GaVF$_{6}$ (space group #148), under biaxial strain of +0.75% in the (0001) plane by SevenNet-l3i5 (machine-learned potential) → minimum optical phonon frequency ω$_{min}$ at the Γ point (imaginary modes negative) 61.26 cm^-1
ZnCaNa$_{2}$F$_{6}$ (space group #225) by PBEsol → minimum optical phonon frequency ω$_{min}$ at the Γ point (imaginary modes negative) -132.4 cm^-1, ⟨ε$_{∞}$⟩ 2.103, mean long-wavelength refractive index 1.450, refractive index difference n$_{e}$ − n$_{o}$ 0.000